First-principles data

[HSE06 hybrid DFT] AlN, Zr–Y complex (ZrAl–YAl), charge 0, spin 1/2, about Cs symmetry, nucleus: Al with 4 N at 1.84 to 1.90 Å, 5.59 Å from the atom with the most spin, mean of 2 alike (remark: rough, as it's sensitive to the k-mesh; the isotropic part lacks core polarization): principal ²⁷Al hyperfine coupling of smallest magnitude = 3.71 MHz, intermediate-magnitude principal value of the ²⁷Al hyperfine tensor = 3.79 MHz, ²⁷Al principal hyperfine constant Aii (largest in magnitude) = 4.49 MHz